First-principles data

| crystal | space group | theory | result |
|---|---|---|---|
| F6SnW | C2/c, no. 15 | HSE06 | maximum magnitude of the atomic-sphere moment μ(W) 0.91 μB |
| RaAc2PdO5 | P4/mbm | r2SCAN | electric field gradient Vzz at Ra -12.9 ×10²¹ V/m²; EFG asymmetry (Ra) 0.00; electric field gradient Vzz at Ac 20.7 ×10²¹ V/m²; EFG asymmetry (Ac) 0.32 |
| BiNi2Se2 | P63/mmc, no. 194 | r²SCAN+rVV10 | calculated electronic band gap Eg with SOC included 0.00 eV |
| CdTe2Zn | I-42d, no. 122 | r²SCAN+rVV10 shifted to the HSE06 gap | n(0) 2.71; high-frequency dielectric constant 7.36; n(589 nm) 3.07; long-wavelength Δn 0.019; double refraction for 589 nm light 0.029; direct absorption onset at α = 1 μm⁻¹ 1.93 eV |
| RbZn4AsP2 | P4/mmm | r2SCAN | conduction-band effective mass 0.24 m_0 |
| Pt | I4/mmm, no. 139 | r2SCAN | width of the energy range where the principal components of Re ε differ in sign 0.00 eV; mean imaginary dielectric constant ε₂ due to interband transitions at wavelengths of 800 to 2500 nm 35 |
| CsGdSe2 | R-3m, no. 166 | r²SCAN+rVV10 | minimum Gd–Se interatomic distance 2.91 angstrom; minimum Cs–Se interatomic distance 3.57 angstrom |
| AlHf2V | P4/mmm, no. 123 | r2SCAN | minimum Hf–V interatomic distance 2.86 angstrom; minimum Hf–Al interatomic distance 2.92 angstrom |